Computed values

| Compound | Space group | System | Functional | Remark | Result |
|---|---|---|---|---|---|
| elementary step AlH(CH3)2I(ads) + Cu(ads) → Al(CH3)2I(ads) + CuH(ads) on θ-CuAl2(001) with Al termination | - | - | optB88-vdW//rev-vdW-DF2 | this method puts whole depositions too far uphill; the surface itself rearranges | reaction energy relative to isolated adsorbed species, without coadsorbate interactions 0.03 eV |
| tetragonal P42/nmc ZrO2 with Ca substituting 6.25% of the cation sites and charge-compensating vacancies on 3.12% of the O sites | - | clamped to the polar phase's (111) plane at -2% biaxial strain, in its own lowest orientation, one quasi-random Zr30Ca2O62 cell | r2SCAN meta-GGA | not checked against measurements; the tetragonal cell is distorted, and is tetragonal only on average | ε_∞ (mean) 4.93 |
| amorphous mixed oxide of indium, gallium and zinc in the atomic proportions 5:1:6 | - | Zn atom (bonded to 5 O; to 4 O without the defect; 3.27 Å from the defect) at interstitial H (charge -1; as a hydroxyl; nearest metals Zn at 2.4 Å, Zn at 2.5 Å, In at 2.5 Å, Zn at 2.5 Å and In at 2.9 Å) | HSE06 on r2SCAN geometries | such values missed their lab check; a learned potential made the glass; metals trap two of the electrons, and in HSE06 such forms are almost never as stable as charge +1; includes a lasting rearrangement of the glass | ⁶⁷Zn C_Q -18.9 MHz |
| HfO2-on-germanium system with (001) substrate orientation | - | Hf atom (bonded to 5 O at 1.94 to 2.22 Å; 2.4 Å into the amorphous HfO2 from the interface) in a stack | r2SCAN ΔSCF on HSE06 geometries | atoms' shifts narrowly missed their lab check; one small model of the interface; the frozen core made Hf's shifts 21% too large in test molecules | Hf 4f binding energy shift relative to the average inside the amorphous HfO2 -0.42 eV |
| the gas-phase dissociative ionization e⁻ + InO(OH) → InO⁺ (as loosely held pieces) + OH + 2 e⁻ | - | - | B2GP-PLYP-D3(BJ)//ωB97X-D3(BJ) | not checked against measurements | 0 K thermochemical threshold energy 11.90 eV |
| Cu2O(100) with 5.6 bridging OH per 100 Å² (model for the native oxide on copper) | - | reaction C5H7O2* + H2 → Hacac + H* at a full inhibitor layer of acetylacetone (enol) (bound by Hacac + OH* → C5H7O2* + H2O; 2.8 per nm²), 1.43 nm² cell, gas at 10 Pa | transition-state theory on optB88-vdW//r2SCAN+rVV10 | r2SCAN+rVV10 missed its lab check on layers' densities and losses; a higher saddle may lie on the way | Arrhenius E_a of the reaction from the adsorbed state at 250 °C 1.01 eV; lg(k/s⁻¹) for the reaction starting from the adsorbed state, 250 °C 0.4; log10 of the rate constant of the reverse reaction in s⁻¹ at 250 °C 4.1; log10 of the reactive sticking probability at 250 °C -12.0 |
| the reaction SiCl2F* → SiClF* + Cl* on Ru/Si-terminated CsCl-type RuSi(110) | - | - | harmonic transition-state theory on r2SCAN+rVV10//rev-vdW-DF2 | the same calculation in rev-vdW-DF2 missed its lab check on barriers; the saddle is mainly another motion than the bond's breaking | log10 of the rate constant of the forward reaction in s⁻¹ at 200 °C 2.9; log10 of the rate constant of the forward reaction in s⁻¹ at 300 °C 4.7; log10 of the rate constant of the forward reaction in s⁻¹ at 400 °C 6.0; log10 k_b (s⁻¹ per site, unit coverages) at 300 °C 8.5 |
| bare Ru(0001) following chlorine adsorption, 5.3 × 10¹⁴ cm⁻² Cl added | - | removal of one surface atom as RuCl3(g), 0.76 nm² cell | rev-vdW-DF2//r2SCAN+rVV10 | not checked against measurements; an upper bound | minimum removal energy over the sites sampled, any ligands coming from the surface 9.50 eV |
| a-Ga2O3 | - | O atom (bonded to 3 Ga; 3.70 Å from the defect) at interstitial H (charge -1; as a hydroxyl; nearest metals Ga at 2.6 Å, Ga at 2.6 Å, Ga at 2.8 Å, Ga at 2.9 Å and Ga at 3.1 Å) | LAK on r2SCAN geometries | such values missed their lab check; a learned potential made the glass; metals trap two of the electrons, and in HSE06 such forms are almost never as stable as charge +1; includes a lasting rearrangement of the glass | C_Q (e²qQ/h) of ¹⁷O 5.35 MHz |
| bare Ge(100), with buckled dimers (p(2×2)) | - | reaction SiH4 → SiH3* + H*, 1.28 nm² cell | optB88-vdW//r2SCAN+rVV10 | not checked against measurements | final-state energy with products adsorbed, relative to reactants at infinite separation -1.18 eV |
| ZnO (P63mc) with Cd on 2.78% of the Zn sites (1.2×10²¹ cm⁻³) | - | periodic array of neutral dopants, at the undoped r2SCAN lattice, no spin-orbit coupling | HSE06 on r2SCAN geometries | this method missed its lab check | theoretical doped-minus-undoped band gap difference using the host-like band edges -0.058 eV |
| Ti(N(CH3)2)3Cp adsorbed on N/Ti-terminated TiN(100) | - | - | detailed balance with unit sticking on optB88-vdW//rev-vdW-DF2 | the same calculation in rev-vdW-DF2 missed its lab check on binding energies | log10 of the desorption rate constant in s⁻¹ at 200 °C 7.8; log10 of the desorption rate constant in s⁻¹ at 300 °C 9.8; log10 of the desorption rate constant in s⁻¹ at 400 °C 11.1 |
| O_i in a supercell of amorphous Ta2O5 between TiN(001) electrode slabs | - | 1.9 Å from the electrode's outer plane at interface 1, 8.6×10¹³ per cm² | HSE06 hybrid DFT | one site in one model; the defect moves or rebonds away from this site; not checked against measurements | E_f at the electrode's E_F (O2 molecule reference) -3.29 eV |
| 4-atom Pd cluster on the bare α-Al2O3(0001) surface | - | unreacted with the surface | DFT (PBEsol) | the same calculation in r2SCAN+rVV10 missed its lab check; the flat form isn't level | energy of the heaped or upright form less the flat-lying form 0.48 eV |
| single-layer GaSe capped with an antiparallel ZrS2 monolayer in the AbbA CbA arrangement | - | sites lettered from the bottom, anions in capitals, strained to a common lattice | optB86b-vdW | not checked against measurements; sensitive to the choice of valence shells | ΔE_stack w.r.t. AbbA BaC -15.81 meV per unit cell; interlayer separation measured between the facing planes of atoms 3.037 Å |
| w-ZnO:Mg with Mg at 8.33% of cation sites | - | stress-free, one quasi-random Zn44Mg4O48 cell | HSE06 hybrid DFT | not checked against measurements | κ_⊥ (static, perpendicular to c, fixed strain) 7.83; ε_∥(0) for E ∥ c at fixed strain 8.78 |
| monoclinic HfO2 | P21/c | Co on Hf's site, charge -1, spin 2, about C1 symmetry, nucleus: O with 3 Hf at 2.10 to 2.19 Å and 1 Co at 2.31 Å, 2.31 Å from the atom with the most spin | r2SCAN on HSE06 geometries | in a test radical the isotropic part was over 25% off the all-electron value | ¹⁷O hyperfine coupling (A_xx + A_yy + A_zz)/3 -8.68 MHz; ¹⁷O dipolar hyperfine coupling T (A∥ = a_iso + 2T) -2.59 MHz |
| zinc blende ZnS | F-43m | diffusion of interstitial O, path: the lowest for long-range travel, charge -2 | r2SCAN meta-GGA | it may have changed its form; not checked against measurements | migration energy at +2% biaxial strain in the (001) plane for the most favorable orientation 1.809 eV |
| Al(CH3CH(CH2)CH3)3Br adsorbed on Al-terminated Al3Ta(110) | - | - | RPBE//rev-vdW-DF2 | the same calculation in rev-vdW-DF2 missed its lab check | formation energy referenced to solid Al and gas-phase HBr, CH4 and H2 8.42 eV |
| ZnTe | F-43m | Re on Zn's site | r2SCAN+rVV10 with HSE06 band edges | spin-orbit coupling matters here, and is left out; less sure for a partly filled d or f shell; a charge may not be stable | charge-state transition level (+2/+1) referenced to the VBM 0.10 eV; charge-state transition level (+2/+1) under the CBM 2.22 eV; charge-state transition level (0/−1) referenced to the VBM 1.85 eV; charge-state transition level (0/−1) under the CBM 0.48 eV; charge-state transition level (−1/−2) referenced to the VBM 1.97 eV; charge-state transition level (−1/−2) under the CBM 0.35 eV |
| Y-substituted wurtzite AlN (16.7% of all cation sites) with neighboring c-plane cation layers filled one by one | - | stress-free, Al40Y8N48 cell | r2SCAN meta-GGA | not checked against measurements | lattice parameter a 3.210 Å; lattice constant c 5.179 Å |
| the gas-phase reaction PI2 → PI + I | - | - | a collision-limit estimate on r2SCAN-D4//PBE0-D3(BJ) | not checked against measurements | log10(k∞,max/s⁻¹) at 200 °C -6.6; log10(k∞,max/s⁻¹) at 300 °C -2.7; log10(k∞,max/s⁻¹) at 400 °C 0.0 |
| Si(CH3)3(OCH(CH2N(CH3)2)(CH3)) adsorbed on Ni(111) | - | - | rev-vdW-DF2 | - | shortest interfacial N–Ni bond, adsorbate N to surface Ni 2.13 Å; length of the C–C bond in the adsorbed state 1.53 Å; longest carbon-nitrogen bond length in the adsorbate 1.50 Å; d(C–O) in the adsorbate 1.42 Å; d(O–Si) in the adsorbate 1.68 Å; longest silicon-carbon bond length in the adsorbate 1.88 Å |
| CH2C* → CH2* + C* on Al/Ir-terminated IrAl(110) | - | - | harmonic transition-state theory on optB88-vdW//rev-vdW-DF2 | the same calculation in rev-vdW-DF2 missed its lab check on barriers | log10 of the rate constant of the forward reaction in s⁻¹ at 200 °C -9.0; log10 of the rate constant of the forward reaction in s⁻¹ at 300 °C -5.2; log10 of the rate constant of the forward reaction in s⁻¹ at 400 °C -2.5; log10 k_b (s⁻¹ per site, unit coverages) at 300 °C 4.7 |
| InGaZnO4 | P2/m | Si on Ga's site next to a vacancy of Ga, Ga and Zn ordered in rows, charge -1, spin 1/2, about C1 symmetry, nucleus: O with 2 Ga at 1.89 to 2.20 Å and 2 Zn at 1.98 to 1.99 Å, 2.55 Å from the atom with the most spin | DD-PBE0 on HSE06 geometries | this charge is never the stable one | ¹⁷O hyperfine coupling (A_xx + A_yy + A_zz)/3 -25.3 MHz; ¹⁷O dipolar hyperfine coupling T (A∥ = a_iso + 2T) -15.3 MHz; integrated spin magnetization in the atom's Voronoi volume 0.087 electrons |
| otherwise Br-terminated Si(001)-(2×1) | - | reaction SiH3CH3(g) → SiH2CH3* + H* (dissociative adsorption) at the two atoms of one dimer (bare Si and bare Si), 2.36 nm² cell | r2SCAN+rVV10 | not checked against measurements | E_ads of the unreacted molecule (negative = bound) -0.77 eV; product energy referenced to the separated reactants -2.46 eV |
| HfO2/SiO2/Si(001) structure with nitridation of the SiO2 layer | - | Si atom (bonded to 4 Si at 2.31 to 2.47 Å; 0.0 Å from the defect's centre; 0.5 Å into the Si from the Si/SiO2 interface at the channel's upper face) at a Si dangling bond (backed by three Si) (charge -1; 0.5 Å into the Si from the Si/SiO2 interface at the channel's upper face) in a stack | PBEsol ΔSCF on HSE06 geometries | atoms' shifts narrowly missed their lab check; one small model of the interface; the frozen core made Si's shifts 12% too large in test molecules | Si 2p XPS chemical shift from the mean binding energy inside the defect-free silicon -0.81 eV; initial-state (IS) core-level shift ΔE_IS of Si 2p, with the mean binding energy inside the defect-free silicon taken as zero -0.86 eV; final-state contribution to the Si 2p core-level shift relative to the mean line inside defect-free Si 0.05 eV |
| the reaction CHNH* → CH* + NH* on Si-terminated tetragonal WSi2(112) | - | - | RPBE//rev-vdW-DF2 | not checked against measurements; the surface itself rearranges | reaction energy relative to isolated adsorbed species, without coadsorbate interactions -0.98 eV |
| iodine–cesium neutral-atom pair in isolation | - | lowest electronic state found, relative to the separate atoms | scalar-relativistic LDA | not checked against measurements | pair interaction energy at an interatomic distance of 2.4 Å -0.318 eV; pair interaction energy at an interatomic distance of 2.6 Å -2.336 eV; pair interaction energy at an interatomic distance of 2.8 Å -3.364 eV |
| a-In-Zn-O (cation ratio In:Zn = 1:5) | - | Zn atom (bonded to 4 O; 2.74 Å from the defect) at interstitial H (charge +1; as a hydroxyl; nearest metals Zn at 2.4 Å, Zn at 2.4 Å, Zn at 2.6 Å, Zn at 2.7 Å and Zn at 2.7 Å) | r2SCAN meta-GGA | such values missed their lab check; a learned potential made the glass | ⁶⁷Zn C_Q 28.2 MHz; quadrupolar asymmetry 0.71 |
| siloxane-bridged (0001) surface of α-quartz SiO2, initially bare, after substitution of 2 F for each of 3.5 O atoms per nm² | - | 1.44 nm² cell | r2SCAN+rVV10 | a rebuilt layer, which a real surface needn't reach | surface-modification-induced change in vacuum level relative to the electrostatic potential at the slab center 0.54 eV |
| gas-phase abstraction Ru(EtCp)2 + H → Ru(cyclo[C(CHCH3)CHCHCHCH])(EtCp) + H2 | - | - | transition-state theory with Eckart tunneling on PW6B95-D3(BJ)//ωB97X-D3(BJ) | not checked against measurements | log10 rate constant (cm3 molecule-1 s-1, 100 °C, high-P limit) -12.5; log10 rate constant (cm3 molecule-1 s-1, 200 °C, high-P limit) -12.1; log10 rate constant (cm3 molecule-1 s-1, 300 °C, high-P limit) -11.8; log10 rate constant (cm3 molecule-1 s-1, 400 °C, high-P limit) -11.6 |